Calculated properties

crystal  space group  theory  volume [Å³/atom]
ordered Hf0.75Ti0.25P  P3m1, no. 156  r²SCAN  17
In3Sn  Pm-3m, no. 221  GGA-PBEsol  26